{"compound": "Li10B14O25Cl2", "space_group": "F23", "method": "r2SCAN", "mean Li Bader volume [Å3]": 3.2, "mean B Bader volume [Å3]": 1.3, "mean O Bader volume [Å3]": 13.2, "mean Cl Bader volume [Å3]": 30.9}
{"compound": "La3Cu4Ga2", "space_group": "C2/m", "method": "r2SCAN", "R at λ = 450 nm [%]": 48, "R at λ = 550 nm [%]": 55, "R at λ = 633 nm [%]": 60, "R at λ = 650 nm [%]": 61}
{"compound": "Y2AgSb4", "space_group": "P-4m2", "method": "r²SCAN+rVV10", "width of the photon-energy range with hyperbolic dispersion [eV]": 0.00, "mean imaginary part of the interband dielectric function from 800 to 2500 nm": 22}
{"compound": "Cs2KLiSe2", "space_group": "Ibam", "method": "r²SCAN+rVV10 shifted to the HSE06 gap", "long-wavelength limit of the optical refractive index n_∞": 1.98, "electronic contribution to the dielectric constant": 3.94, "n(589 nm)": 2.08, "birefringence Δn at long wavelengths": 0.016, "birefringence at a wavelength of 589 nm": 0.024, "constringence": 13}